Simulation summary

PtTa (R-3m) was studied in rMS-RPBEl, where its ΔE_f equals -0.38 eV/atom.
SnIn2ZnO6 (R-3) was studied in DFT-LDA (remark: doubtful: it includes the strain energy of another functional's geometry), where its ΔE_f equals -1.83 eV/atom.
AlAgSiTe4 (I-4) was studied in r2SCAN+rVV10, where its ΔE_f equals -0.27 eV/atom.
Within optB88-vdW, WTiGe (I4mm) is found to have a ΔE_f of -0.19 eV/atom.
SnBaF6 (R-3m) was studied in PET-MAD-S 1.6 (machine-learned potential), where its ΔE_f equals -3.39 eV/atom.
Within WC, Al4N2PAs (I-42m) is found to have a ΔE_f of -0.75 eV/atom.
Within SevenNet-l3i5+D3(BJ) (machine-learned potential), MgZn3F8 (Immm) is found to have a ΔE_f of -2.66 eV/atom.
CuAgWS4 (I222) was studied in rVV10, where its ΔE_f equals -0.47 eV/atom.
Within GGA-PBEsol, CuSc4Mg3 (P4/mmm) is found to have a ΔE_f of -0.08 eV/atom.
Within rVV10, PtTi3S3Se5 (P3m1) is found to have a ΔE_f of -0.99 eV/atom.
Within HSE, InPd2La (R-3m) is found to have a ΔE_f of -0.96 eV/atom.
ScLuSi (I4/mmm) was studied in MACE-MPA-0 (machine-learned potential), where its ΔE_f equals -0.63 eV/atom.
Within GGA-PBEsol, SnBi12O20 (I23) is found to have a ΔE_f of -1.28 eV/atom.
Pb5SrTe6 (C2/m) was studied in PET-OMat-S (machine-learned potential), where its ΔE_f equals -0.63 eV/atom.
Within WC, Al2ScN3 (I-4m2) (remark: doubtful: it includes the strain energy of another functional's geometry) is found to have a ΔE_f of -1.52 eV/atom.
Within PET-OMat-S (machine-learned potential), CdAuBaGe2 (I-4m2) is found to have a ΔE_f of -0.45 eV/atom.
Within GGA-PBEsol, ordered HgS0.25Se0.25Te0.5 (P-42m) is found to have a ΔE_f of -0.15 eV/atom.
Zn4Hg2Se3Te3 (P3m1) was studied in DFT-LDA (remark: doubtful: it includes the strain energy of another functional's geometry), where its ΔE_f equals -0.34 eV/atom.
Within r²SCAN, Ti3Si5C8 (P3m1) is found to have a ΔE_f of -0.26 eV/atom.
ordered Mg0.5Zn1.5Ni (P6/mmm) was studied in HSE, where its ΔE_f equals -0.17 eV/atom.
Within GGA-PBEsol, BiCuPdO (P4/nmm) is found to have a ΔE_f of -0.27 eV/atom.
Within GGA-PBEsol, La6Sb2BiAs3 (C2) is found to have a ΔE_f of -1.34 eV/atom.
Within GGA-PBEsol, LiGeP (R3m) is found to have a ΔE_f of -0.17 eV/atom.
SbOBr (P4/nmm) was studied in r2SCAN+D3(BJ), where its ΔE_f equals -1.23 eV/atom.
Within r²SCAN, CsRbNaAlH6 (F-43m) is found to have a ΔE_f of -0.33 eV/atom.
VAu3Te4 (P-43m) was studied in DFT-LDA, where its ΔE_f equals -0.13 eV/atom.
Within MACE-MPA-0 (machine-learned potential), MgGeAs2 (I-42d) is found to have a ΔE_f of -0.27 eV/atom.
Within HSE06+D3(BJ), Ti2ZrS5Se (P3m1) is found to have a ΔE_f of -1.61 eV/atom.
Within r²SCAN, MgGeO2 (P63mc) (remark: doubtful: it includes the strain energy of another functional's geometry) is found to have a ΔE_f of -1.70 eV/atom.
Within rVV10, I3BrCl4 (Pm) is found to have a ΔE_f of -0.45 eV/atom.
Within r²SCAN, Si3Ge3N8 (Cc) is found to have a ΔE_f of -0.72 eV/atom.
Hf4N3 (I4/mmm) was studied in DFT-LDA (remark: doubtful: it includes the strain energy of another functional's geometry), where its ΔE_f equals -1.89 eV/atom.